At the PBEsol on HSE06 geometries level, gallium-site silicon next to a vacant gallium site in α-GaN (charge -1, spin 1/2, about C1 symmetry, nucleus: Ga with 4 N at 1.92 to 1.96 Å, 1.92 Å from the atom with the most spin, the higher in isotropic coupling's size of 2 such) shows a ⁶⁹Ga quadrupole coupling constant of 12.2 MHz and a spin-up minus spin-down electron count in the atom's Voronoi cell of -0.001 electrons.

At the PBEsol on HSE06 geometries level, oxygen-site nitrogen in β-Ga2O3 (charge 0, spin 1/2, on the O site with 3 Ga at a mean 1.87 Å, about Cs symmetry, nucleus: Ga with 4 O at 1.83 to 1.86 Å, 3.39 Å from the atom with the most spin, mean of 2 alike) (remark: the sign means little, as η is near 1) shows a ⁶⁹Ga quadrupole coupling constant of 14.2 MHz.

According to PBEsol on HSE06 geometries, zinc-site magnesium next to a vacant zinc site in InGaZnO4 [P2/m] (Ga and Zn ordered in rows, charge -1, spin 1/2, about C1 symmetry, nucleus: Ga with 5 O at 1.87 to 2.15 Å, 1.89 Å from the atom with the most spin) (remark: this charge is never the stable one) has a ⁶⁹Ga quadrupole coupling constant of -8.83 MHz and a spin-up minus spin-down electron count in the atom's Voronoi cell of -0.005 electrons.